Formula, Symmetry, System, Functional, Remark, Result
trigonal WTiN, P3m1, -, DFT-PBE, -, elastic stiffness constant C13 181.1 GPa; elastic stiffness constant C33 440.0 GPa; elastic stiffness constant C44 117.7 GPa
Ga4TeSe3, P3m1, -, HSE06@PBE, -, theoretical widest DOS gap near the Fermi level E_F 0.849 eV; theoretical highest occupied to lowest unoccupied eigenvalue gap 0.849 eV
HfTiO4, C2/m, "(001) surface, 14.5 Å film", PBE+U, -, IP 6.70 eV
PdAu7, Fm-3m, -, DFT-PBEsol, -, volume per atom 16.6 Å³ per atom
rhombohedral NiClI, R3m, "ultrathin sheet, 1L nanosheet", r²SCAN+rVV10, -, maximum spin magnetic moment on a single atom 1.463 μ_B
Si2CO2, -, "Ga atom occupying a Si lattice site in a sheet, substitution level 1/8", DFT-HSE06, "doubtful: the k-mesh, or the interpolation on it, may be too coarse", work function 7.06 eV
PtNiGe2, Pmn21, -, PET-OMat-S (machine-learned potential), -, E_f -0.36 eV per atom
rhombohedral AlGa4P4As, R3m, "(11-20) slab, 7.8 Å thick layer", WC, doubtful: it includes the strain energy of another functional's geometry, E_surf 0.85 J m-2